HSE06 run on zincblende GaSb finished: calculated minimum vertical band gap = 0.708 eV [experiment: band gap 0.72 eV (sphalerite)]
r2SCAN run on Mn3WBa4O12 (Im-3m) finished: calculated gap between occupied and unoccupied bands at the sampled k-points (may overestimate the band gap, reported as 0 below 0.1 eV) = 0.00 eV
PBEsol run on ZrTi3O8 (Cm), +1.5% biaxial strain in the (010) plane finished: CBM effective mass = 0.73 m_e
MACE-MPA-0 (machine-learned potential) run on MgPbSe2 (R-3m) (remark: without LO-TO splitting) finished: highest optical phonon frequency at Γ = 213 1/cm